DFT results

Cs2YAgCl6 (Fm-3m) (+2% biaxial strain in the (001) plane, other dimensions held) was studied in DFT-PBEsol, where its calculated lowest direct bandgap equals 4.027 eV.

GeTi₃O₈ (Pmmm, #47) (constrained to the HfTi₃O₈ lattice) was studied in GFN1-xTB (tight binding), where its direction-averaged hole mass m_h (harmonic mean) equals 0.935 m_e.

hafnium tantalum niobium carbide (HfTa₂NbC₄) (Cmmm, #65) (uniaxial [100] strain of -1.5%) was studied in DFT-PBE, where its maximum distance from Hf to its first-shell neighbors equals 2.280 angstrom and its average strain perpendicular to the loading direction equals 0.361 %.

TiWSn₄ intermetallic (Fdd2, #43) was studied in revTPSS (remark: doubtful: it includes the strain energy of another functional's geometry), where its ΔE_f equals -0.2 eV atom⁻¹.

indium antimonide (Pmmn, #59) was studied in DFT (LDA) (remark: doubtful), where its DOS near E_F (about ±0.4 eV) equals 0.535 states/eV per atom.

Within DFT-PBE, ZnLa₂P₂Te (P6̄m2, #187) (+1.5% equibiaxial strain in (0001), other strain components zero) is found to have a ΔE vs. the undeformed cell of 4.300 meV per atom and an average in-plane stress (σ_xx + σ_yy)/2 (tensile > 0) of 1.397 GPa.

Within HSE06@PBE, ideal β-cristobalite germanium dioxide is found to have a calculated E_gap of 4.4 eV. Measurements on GeO2 (amorphous) find an optical gap of 5.63 eV.

Within PET-MAD-S 1.6 (machine-learned potential), hafnium zirconium nitride (HfZrN₂) (Fdd2, #43) is found to have a bulk modulus B_0 of 226 GPa.